DFT results

r²SCAN predicts that Nb3W2B6 (Cmmm, #65) has an absorption cross section per unit volume of a small sphere in water from 400 to 700 nm of 16 μm²/μm³ and an absorption cross section per unit volume of a small sphere in water from 700 to 1350 nm of 4.1 μm²/μm³.

r²SCAN predicts that Ba3Al2Sn4 (C2/m) has a spectral reflectance R(λ) at 450 nm of 54 %, a spectral reflectance R(λ) at 550 nm of 51 %, a spectral reflectance R(λ) at 633 nm of 49 % and a spectral reflectance R(λ) at 650 nm of 48 %.

r²SCAN predicts that MgHfPd2Ga2 (P-3m1, #164) (remark: metallic, and in good metals electrons carry most of the heat) has a ratio of bulk modulus to shear modulus of 2.41, a longitudinal speed of sound of 4.17 km s⁻¹, a shear sound velocity of 2.15 km s⁻¹, a mean sound velocity vm of 2.41 km s⁻¹, a T_Debye of 281 K and a minimum lattice thermal conductivity of 0.72 W/m-K.

r2SCAN+rVV10 gives BaGa2GeSe6 (BGGSe) (P1, #1) a ratio of bulk modulus to shear modulus of 2.09, a longitudinal speed of sound of 3.28 km s⁻¹, a shear sound velocity of 1.77 km s⁻¹, a mean sound velocity vm of 1.98 km s⁻¹, a T_Debye of 197 K and a minimum lattice thermal conductivity of 0.43 W/m-K.

r²SCAN gives Y4N3S (P63/mmc, #194) a bulk modulus of 143 GPa.

r²SCAN gives Na4YbGe2Se6 (C2, #5) a mean Na Bader volume of 9.9 Å^3, a mean Yb Bader volume of 17.6 Å^3, a mean Ge Bader volume of 16.6 Å^3 and a mean Se Bader volume of 39.2 Å^3.

r2SCAN+rVV10 predicts that C14H13BrClN3O3 (P-1, #2) has a mean C Bader volume of 9.3 Å^3, a mean H Bader volume of 5.4 Å^3, a mean O Bader volume of 16.1 Å^3, a mean N Bader volume of 13.8 Å^3, a mean Br Bader volume of 33.4 Å^3 and a mean Cl Bader volume of 31.0 Å^3.

r²SCAN predicts that Sr3Sc2Si3O12 (Ia-3d, #230) has a theoretical Eg^dir of 4.30 eV.

HSE predicts that CaTe2F10 (C2/c, #15) has a theoretical Eg^dir of 6.93 eV, a theoretical band gap in the presence of spin-orbit coupling of 6.68 eV and a theoretical lowest direct bandgap including spin-orbit interaction of 6.83 eV.

r²SCAN predicts that Pd12Sn3Si (P4/mmm, #123) has a D(EF) with spin-orbit interaction of 0.27 per eV per atom.

r²SCAN gives HfTiRh (I4mm, #107) a Hf-site Vzz of 5.40 ×10²¹ V/m², an asymmetry parameter of the electric field gradient at Hf of 0.00, a size of the Hf NMR quadrupolar coupling CQ of 440 MHz, a frequency of the uppermost Hf NQR line of 94.3 MHz, a Ti-site Vzz of 1.21 ×10²¹ V/m² and an asymmetry parameter of the electric field gradient at Ti of 0.00.

r²SCAN predicts that Ho5Os4Ge10 (P4/mbm) has a D(EF) with spin-orbit interaction of 0.53 per eV per atom.

r²SCAN predicts that LaCuZn (Pmma, #51) has an atomic volume of 21.6 Å3/atom.

r2SCAN+rVV10 gives YScTe2 (R-3m) an ε″ (interband, 3 eV) of 3.3 and an ε″ (interband, 5 eV) of 9.2.

r²SCAN predicts that Ca2N2F (C2/c, #15) has a C44 of 41.5 GPa, a C55 of 42.9 GPa, a C66 of 37.7 GPa, a C15 of 3.6 GPa, a C25 of -0.1 GPa and a C35 of 6.0 GPa.

r²SCAN gives Rb3MnH8 (P63mc, #186) an atomic volume of 15.7 Å3/atom.

r2SCAN+rVV10 gives Rb3Y2ScSe6 (C2/m, #12) a 4p orbital population per Rb atom (occupied states) of 6.0, a centroid of the occupied Rb 4p PDOS (E_VBM = 0) of -10.65 eV, a 4d orbital population per Y atom (occupied states) of 1.7, a 3d orbital population per Sc atom (occupied states) of 1.5, a 4p orbital population per Se atom (occupied states) of 4.9 and a centroid of the occupied Se 4p PDOS (E_VBM = 0) of -1.64 eV.

r²SCAN predicts that USc2NbC4 (P2/m, #10) has a 6d orbital population per U atom (occupied states) of 3.0, a 5f orbital population per U atom (occupied states) of 2.6, an occupied U 5f band centre relative to EF of -1.71 eV, a 3d orbital population per Sc atom (occupied states) of 1.7, a 4d orbital population per Nb atom (occupied states) of 3.7 and a 2p orbital population per C atom (occupied states) of 3.2.

r²SCAN gives Co2MnAl (P4/mmm, #123) a spectral reflectance R(λ) at 450 nm of 51 %, a spectral reflectance R(λ) at 550 nm of 47 %, a spectral reflectance R(λ) at 633 nm of 47 % and a spectral reflectance R(λ) at 650 nm of 46 %.

r²SCAN gives Eu2H2ICl (P4mm, #99) a net spin moment of 2.33 μB/atom.

r²SCAN predicts that SrAg2MnS4 (I-42m) has a 4d orbital population per Ag atom (occupied states) of 9.7, an occupied Ag 4d band centre relative to EF of -4.12 eV, a 3d orbital population per Mn atom (occupied states) of 5.3, an occupied Mn 3d band centre relative to EF of -2.85 eV, a 3p orbital population per S atom (occupied states) of 5.0 and an occupied S 3p band centre relative to EF of -2.92 eV.

r²SCAN predicts that chalcopyrite cadmium germanium phosphide (I-42d, #122) has a mean Bader effective charge QB of Cd of 0.64 e, a mean Bader effective charge QB of Ge of 0.79 e and a mean Bader effective charge QB of P of -0.71 e.

r²SCAN gives CaIrO3 (calcium iridate) (P6322, #182) a calcium 3d density of states at the Fermi energy per eV per calcium atom of 0.053, an iridium 5d density of states at the Fermi energy per eV per iridium atom of 1.17 and an oxygen 2p density of states at the Fermi energy per eV per oxygen atom of 0.29.

r²SCAN gives Ta5Si (Cmmm, #65) (remark: metallic, and in good metals electrons carry most of the heat) a κe (Wiedemann–Franz, 300 K) of 21 W/m-K, a ratio of bulk modulus to shear modulus of 3.24, a longitudinal speed of sound of 4.40 km s⁻¹, a shear sound velocity of 2.06 km s⁻¹, a mean sound velocity vm of 2.32 km s⁻¹, a T_Debye of 267 K and a minimum lattice thermal conductivity of 0.71 W/m-K.